DFT results

Q: What does DFT (r2SCAN) give for Cu4 Ge1 S4 Si1 Te4 Zn2 in Amm2?
A: The heat of formation is -0.36 eV atom⁻¹.

Task: estimate the DFT (PBEsol) result for Ge3 Sn1 in P4̄m2.
Answer: heat of formation 0.04 eV atom⁻¹